Computed values

compound & symmetry & case & method & remark & result & measured \\
\hline
AgCdAlTe$_3$ & Cm & - & r²SCAN & - & ΔH$_f$ -0.5 eV per atom & - \\
Mg$_2$HfPb & P4/mmm & - & HSEsol & without LO-TO splitting & highest optical phonon frequency at Γ 270 cm⁻¹ & - \\
ordered Mg$_{0.5}$Zn$_{0.5}$Ga$_2$O$_4$ & Amm2 & in the unit cell of MgZnAl$_4$O$_8$ & HSE & - & calculated bandgap energy 5.0 eV & unstrained Mg0.5Zn0.5Ga2O4 (alloy, spinel, Fd-3m): band gap = 4.75 eV (single crystal) \\
MnLi$_4$Au & Cmmm & - & r²SCAN & not the ground state & near-Fermi-level density of states (DOS, window half-width ≈ 0.4 eV) 0.455 states/eV per atom; maximum local spin moment 4.420 Bohr magnetons & - \\
Ba$_2$MgSO$_6$ & Fm$\bar{3}$m & - & GGA-PBEsol & - & calculated smallest valence-to-conduction band gap at the same k-point 1.511 eV & - \\
LiAgAl$_2$Se$_4$ & I$\bar{4}$2m & - & r²SCAN & - & K$_0$ 50 GPa & - \\
MnFe$_{11}$Ir$_4$ & Pm$\bar{3}$m & - & r²SCAN & - & magnetic moment per atom 2.4 μB per atom & - \\
Mg$_2$SnCdSe$_4$ & C2/m & - & r²SCAN & - & calculated smallest valence-to-conduction band gap at the same k-point 1.876 eV & - \\
Pd$_5$In$_2$ & Cccm & - & HSE & - & near-Fermi-level density of states (DOS, window half-width ≈ 0.4 eV) 0.234 states/eV per atom & - \\
ScPt2Hg & P4/mmm & - & GGA-PBEsol & - & lowest q = 0 optical phonon frequency ν$_{opt}$ (minus sign if imaginary) 85.81 cm⁻¹ & - \\
S & Cmcm & - & DSH & - & lowest photon energy hν with α ≥ 10 μm⁻¹ 2.662 eV; optical reflectance for 589 nm light 26.56 %; refractive index n (λ = 589 nm) 3.127; k (589 nm) 0.001; refractive index n (λ = 193 nm) 1.219; k (193 nm) 0.235 & S (Fddd): refractive index = 2.038 (native sulphur) \\
TaTiVZrS$_8$ & P2/m & - & vdW-DF2 & - & magnetic moment per atom 0.2 μB per atom & - \\
Bi$_2$Te$_3$O$_{10}$ & C2/c & biaxially strained by -2.25% in the (001) plane, cell otherwise fixed & r²SCAN & - & electron effective mass 2.15 mₑ & - \\
Sc$_4$RuNi & I422 & under an applied pressure of 4 GPa & GGA-PBEsol & - & near-Fermi-level density of states (DOS, window half-width ≈ 0.2 eV) 1.136 states/eV per atom; shear modulus (VRH average) 24.62 GPa; Hill Young's modulus E$_H$ 68.79 GPa; elastic modulus C$_{11}$ 159.0 GPa; elastic modulus C$_{12}$ 109.3 GPa; elastic modulus C$_{13}$ 69.99 GPa & - \\
Nb$_2$TiMo & P4/mmm & +1% [001] uniaxial strain & HSE & - & calculated bandgap energy 0.0 eV & - \\
ScCo$_3$B$_2$ & P6/mmm & +2.25% shear, axes [11$\bar{2}$0] and [0001] & r²SCAN & - & near-Fermi-level density of states (DOS, window half-width ≈ 0.2 eV) 0.505 states/eV per atom; E$_{strained}$ − E$_{unstrained}$ 2.589 meV/atom; shear stress 3.663 GPa & - \\
C$_4$H$_3$P$_3$ & Pc & - & DFT-LDA & doubtful: it includes the strain energy of another functional's geometry & ΔH$_f$ 0.4 eV per atom & - \\
ordered Cd$_{0.4}$Zn$_{0.6}$Se & I$\bar{4}$m2 & - & r²SCAN & - & V/N 25 Å³/atom & - \\
Sc$_4$C$_3$ & I$\bar{4}$3d & biaxial ε$_∥$ = +1.5%, (001) plane & r²SCAN & - & calculated smallest valence-to-conduction band gap at the same k-point 0.614 eV & - \\
LuMn2Sn2 & I4/mmm & - & PET-OMat-S (machine-learned potential) & not the ground state; without LO-TO splitting & highest optical phonon frequency at Γ 238 cm⁻¹ & - \\
AuBiS$_2$ & R$\bar{3}$m & in the unit cell of AgBiS$_2$ & vdW-DF-cx & - & calculated bandgap energy 0.0 eV & - \\
MoNiAg$_2$Al$_6$ & Amm2 & under an applied pressure of 3 GPa & HSE & - & calculated bandgap energy 0.0 eV & - \\
NaAuTe$_2$ & C2/m & biaxial ε$_∥$ = +2%, (001) plane & r²SCAN & - & near-Fermi-level density of states (DOS, window half-width ≈ 0.2 eV) 0.167 states/eV per atom; ⟨v$_F$⟩ 8.489 10⁵ m/s; E$_{strained}$ − E$_{unstrained}$ 4.040 meV/atom; mean biaxial stress (tension positive) 1.037 GPa & - \\
MgNi$_2$O$_5$ & Cmcm & antiferromagnetic order between adjacent (110) planes & r²SCAN & - & calculated bandgap energy 0.0 eV & - \\
tetragonal CHN & - & under an applied pressure of 1 GPa & HSE06+D3 & - & calculated bandgap energy 8.1 eV & - \\
PbGe2Si5 & Pmm2 & at 2 GPa & HSE & doubtful & k (589 nm) 0.313 & - \\
Pb$_3$CdS$_4$ & P4/mmm & P4/mmm ordering & GGA-PBEsol & - & V/N 24 Å³/atom & - \\
Sc$_3$WHf$_3$N$_8$ & R$\bar{3}$m & - & HSE & - & near-Fermi-level density of states (DOS, window half-width ≈ 0.4 eV) 0.227 states/eV per atom & - \\
AlGa3S4I4 & Cm & - & G0W0+BSE & - & binding energy of the first direct exciton 0.530 eV; n(589 nm) with excitonic effects 2.226 & - \\
KV2S2O & P4/mmm & +0.8% biaxial strain in the (001) plane & GGA-PBEsol & - & near-Fermi-level density of states (DOS, window half-width ≈ 0.4 eV) 0.355 states/eV per atom; maximum local spin moment 1.347 Bohr magnetons; E$_{strained}$ − E$_{unstrained}$ 1.883 meV/atom; mean biaxial stress (tension positive) 2.154 GPa & - \\
C$_{12}$O$_{12}$Ru$_4$S$_4$ & I$\bar{4}$3m & under an applied pressure of 3 GPa & HSE & - & electron effective mass 2.29 mₑ & - \\
LiLa2FeO6 & R-3 & +0.75% uniaxial strain along [0001] & r²SCAN & not the ground state & electron effective mass 1.51 mₑ & - \\